Calculations on YGaN$_{2}$ (P3m1, no. 156) with LDA (remark: without LO-TO splitting) yield an ω$_{max}$(Γ) of 649 cm^-1.